First-principles data

the reaction H2O* + Cl* → HCl* + OH* on Ni/Si-terminated NiSi(010) (axes b < a < c) by RPBE//rev-vdW-DF2 (remark: not checked against measurements) → energy of reaction with all species adsorbed separately 0.42 eV
reaction cyclo[C(CH3)N(CH3)SiHN(CH3)]* → SiHN(C(CH3)(NCH3))(CH3)* on Co(0001) by optB88-vdW//rev-vdW-DF2 (remark: not checked against measurements) → energy of reaction with all species adsorbed separately -0.06 eV
the reaction Al(N(CH3)2)2Cl* → Al(N(CH3)2)Cl* + N(CH3)2* on Al/Ru-terminated RuAl(110) by RPBE//rev-vdW-DF2 (remark: this method puts whole depositions too far uphill) → energy of reaction with all species adsorbed separately 0.30 eV
InGaZnO4 glass, reaction Zn-O + H2 → Zn-H + H-O of one molecule with one Zn-O bond, for cleavage of one typical Zn–O bond of length 2.05 Å, Zn center bound to 5 O, departing O bound to 2 In and 2 Zn, angles at O of 94°, 101° and 118° to the bond by r2SCAN+rVV10 (remark: this method missed its lab check on reaction energies; a learned potential made the glass; other bonds change too; the search is unsure in glasses with a metal; reducing the cations instead may be far more favourable) → ΔEr with respect to the isolated gas molecule and the empty glass host (exothermic if < 0) 1.24 eV
SiHSi(ads) → SiH(ads) + Si(ads) on the Rh(100) surface by RPBE//rev-vdW-DF2 (remark: not checked against measurements; an adsorbate has partly split) → energy of reaction with all species adsorbed separately -0.13 eV
Ge(100)-(2×1) passivated with one F per dimer atom (two per dimer), etch step (*Ge)2(*GeF)GeF + F(g) → (*Ge)2GeF2 + *GeF• (F• breaking the Ge-Ge dimer bond), surface unit cell of 1.28 nm² by HSE06-D3(BJ)//r2SCAN+rVV10 (remark: not checked against measurements) → ΔE_rxn (separated reactants → product) -3.45 eV
clean AlN(000-1) 2x2, Al adatom model, reaction NH2N(CH3)2(g) → NH2* + N(CH3)2* (dissociative adsorption; NH2 goes to the N rest atom and N(CH3)2 to the Al adatom) at an adatom and the nearest rest atom (bare Al and bare N), surface cell area 1.00 nm² by RPBE//r2SCAN+rVV10 (remark: not checked against measurements; a state may be no true minimum) → reaction energy ΔE, separated reactants → product -1.84 eV
cleavage of the ring–SiH2 bond in cyclo[C(CH3)(SiH2)CHCHCHCH]*, giving (MeCp)* and SiH2*, on the (021) face of ZrSi2 terminated by Si (axes c < a < b) by r2SCAN+rVV10//rev-vdW-DF2 (remark: not checked against measurements) → energy of reaction with all species adsorbed separately -0.46 eV
Si0.5Ge0.5(100)-(2×1), with one H on each dimer atom, etch step (*Ge)(*Si)(*SiH)GeH + F2(g) → (*Si)(*SiH)GeHF + *GeF (F2 breaking the Ge-Ge back bond), at the Ge that starts bonded to H at 1.54, Si at 2.40, Si at 2.46 and Ge at 2.44 Å, whose 2.44 Å bond breaks, 1.22 nm² cell by r2SCAN+rVV10 (remark: not checked against measurements; one random arrangement of the alloy) → ΔE (separated reactants → product) -5.48 eV
surface reaction HCOOH(ad) → COOH(ad) + H(ad) on ethylbenzene-modified Mo(321) (1.2 molecules nm⁻²), 1.67 nm² cell, PhEt: ethylbenzene by optB88-vdW//rev-vdW-DF2 (remark: not checked against measurements) → energy of reaction with all species adsorbed separately -0.60 eV
dissociation step *CH2CNCH → *CH2CN + *CH on the (110) facet of CoSi2 terminated by both Co and Si by r2SCAN+rVV10//rev-vdW-DF2 (remark: not checked against measurements) → energy of reaction with all species adsorbed separately -0.05 eV
La2Si2O7 glass, reaction Si-O + NH3 → Si-NH2 + H-O of one molecule with one Si-O bond, avg. over 2 typical bond sites by PBE0-D3(BJ) on r2SCAN+rVV10 geometries (remark: the same calculation in r2SCAN+rVV10 missed its lab check on reaction energies; a learned potential made the glass; the search is unsure in glasses with a metal; at some sites the attacked bond doesn't fully break; at some sites it includes a lasting rearrangement of the glass) → ΔEr with respect to the isolated gas molecule and the empty glass host (exothermic if < 0) 1.07 eV
reaction Ni(dmap)* → Ni* + dmap* on Al/Ni-terminated NiAl(110) precovered with 5.3 Al(CH3) per nm², 0.94 nm² cell, dmap: 1-dimethylamino-2-propoxide by optB88-vdW//rev-vdW-DF2 (remark: this method puts whole depositions too far uphill; an adsorbed state may be short-lived) → energy of reaction with all species adsorbed separately -0.52 eV
Na2Si2O5 glass, reaction Na-O + H2 → Na-H + H-O of one molecule with one Na-O bond, avg. over 2 typical bond sites by rev-vdW-DF2 on r2SCAN+rVV10 geometries (remark: the same calculation in r2SCAN+rVV10 missed its lab check on reaction energies; a learned potential made the glass; the search is unsure in glasses with a metal; many such bonds gave no path; at some sites the attacked bond doesn't fully break; at some sites it includes a lasting rearrangement of the glass) → ΔEr with respect to the isolated gas molecule and the empty glass host (exothermic if < 0) 1.61 eV
the reaction Al(iPr-amd)I2* → Al(iPr-amd)I* + I* on Al/Cu-terminated η2-CuAl(001) (axes b < c < a), iPr-amd: N,N'-diisopropylacetamidinate by RPBE//rev-vdW-DF2 (remark: this method puts whole depositions too far uphill) → energy of reaction with all species adsorbed separately -0.15 eV
the reaction OC(O)CHC(O)O* + O* → OC(O)CC(O)O* + OH* on Pt(111) by rev-vdW-DF2 (remark: not checked against measurements) → energy of reaction with all species adsorbed separately 0.12 eV
amorphous silicon oxycarbide with 9% C and no H (modelled as Si42C10O64), reaction Si-C + CH3OH → Si-OCH3 + H-C of one molecule with one Si-C bond, mean over 3 typical bonds by PBE0-D3(BJ) on r2SCAN+rVV10 geometries (remark: the same calculation in r2SCAN+rVV10 missed its lab check on reaction energies; the glass is a bond-switching model) → ΔEr with respect to the isolated gas molecule and the empty glass host (exothermic if < 0) 0.77 eV
cyclopentadiene dehydrogenation (CpH* → (Cp)* + H*) on Al-terminated Ni2Al3(10-11) by optB88-vdW//rev-vdW-DF2 (remark: not checked against measurements) → energy of reaction with all species adsorbed separately -0.19 eV
reaction H2* + F* → HF* + H* on Al-terminated D023-ZrAl3(110) by optB88-vdW//rev-vdW-DF2 (remark: not checked against measurements) → energy of reaction with all species adsorbed separately 1.49 eV
pristine mixed-dimer-terminated InP(001)-2×4, reaction Si2H6(g) → SiH3* + SiH3* (dissociative adsorption; SiH3 goes to the P atom and SiH3 to the In atom) at the two atoms of one dimer (bare In and bare P), surface cell area 2.77 nm² by RPBE//r2SCAN+rVV10 (remark: not checked against measurements; the path's product lies well above the lowest) → reaction energy ΔE, separated reactants → product 0.48 eV
the reaction SiH2I2* → SiH2I* + I* on Si-terminated C54-TiSi2(111) precovered with 3.7 N(CH3)2 per nm², 1.36 nm² cell by optB88-vdW//rev-vdW-DF2 (remark: not checked against measurements; it may split as it lands) → energy of reaction with all species adsorbed separately -0.39 eV
reaction Hf(CH3)2(Cp)* → Hf(CH3)2* + (Cp)* on Hf/N-terminated HfN(100) by RPBE//rev-vdW-DF2 (remark: this method puts whole depositions too far uphill) → energy of reaction with all species adsorbed separately 0.73 eV
elementary step H2O* → OH* + H* on the Ru(0001) surface precovered by 3.1 Me-amd nm⁻², 1.59 nm² cell, Me-amd: N,N'-dimethylacetamidinate by rev-vdW-DF2 (remark: not checked against measurements) → energy of reaction with all species adsorbed separately -0.59 eV
the reaction SiCl2N(CH3)2* → N(CH3)2* + SiCl2* on Si-terminated HfSi(210) (axes b < c < a) by optB88-vdW//rev-vdW-DF2 (remark: not checked against measurements) → energy of reaction with all species adsorbed separately 0.39 eV